Calculated properties

* trigonal InAu6La2 (space group P-3m1, no. 164): r2SCAN density of states at the Fermi level with spin-orbit coupling 0.46 per eV per atom